AgCu3Al4Te8 [P1] by r²SCAN+rVV10 -> net magnetic moment μ 0.0 μ_B/atom
Ca9Sn3O2 [P-3m1] by HSE06 -> calculated E_gap 0.5 eV
Cs2SnTe4 [Pnma] by r²SCAN+rVV10 -> net magnetic moment μ 0.0 μ_B/atom
HfZr3N4 [P-3m1] by r²SCAN -> E_form -2.0 eV/atom
Mo3Pd13 [Amm2], carbon interstitial defect (C_i) by r²SCAN -> binding energy of an extra carbon atom to the host lattice -0.44 eV, relaxation volume of one C interstitial 7.9 Å^3, difference in total cell magnetic moment (with minus without one interstitial C atom) 0.00 μ_B
In3GaSb4 [P-43m] by HSE06 -> calculated minimum vertical gap between the valence and conduction bands 0.31 eV, crystal density 5.59 g/cm^3, ΔE vs. competing phases 12 meV/atom
Ca2Sb2S5 [P2_1/c] by r²SCAN+rVV10 -> calculated E_gap 1.8 eV
defect chalcopyrite ZnAl2Se4, (100)-oriented surface by r²SCAN -> VBM depth below vacuum 6.1 eV
Nb3Ni3Ga2 [Cmcm], (100)-oriented surface, spin polarization neglected by r²SCAN -> workfunction 4.3 eV
Li2PbO3 [C2/c] by r²SCAN -> cell volume per atom 11 Å^3/atom
Al4SnO7 [Pmn2_1], thallium dopant on a tin site (TlSn) by r²SCAN, against HSE06's band edges -> donor level below the CBM 4.47 eV, acceptor ionization energy 0.95 eV, ionization energy of the deepest defect level, measured from the nearer band edge 0.95 eV
Sc2O2(SeO3) [P2_1/c], (11-1)-oriented surface by r²SCAN -> surface energy per unit area 0.8 J/m²